Calculated properties

4H-carborundum, Ag substituting for C, 4H polytype, C(h) site, q = +3, no phonon-carrier scattering, defect concentration 1×10²⁰ cm⁻³, directionally averaged / PBEsol (partly with r2SCAN force constants) + T-matrix and Boltzmann transport (remark: the same calculation in r2SCAN missed its lab check on dopants that give free carriers; the defect's scattering is probably a little low; from a small supercell, whose images affect the defect strongly) / lattice thermal conductivity reduction at room temperature: 67 % / increase in inverse thermal conductivity at room temperature: 4.7 m K/kW
IGZO (#160), Mg substituting for In, ordered approximant, 1e20 defects/cc, each with charge -1, excl. free-carrier scattering, directional avg. / r2SCAN + T-matrix and Boltzmann transport (remark: this method missed its lab check on dopants that give free carriers; the defect's scattering is probably a little low; the real, disordered material conducts heat much less well; probably a little high, from the phonon mesh) / lattice thermal conductivity reduction at room temperature: 8.0 % / increase in inverse thermal conductivity at room temperature: 3.5 m K/kW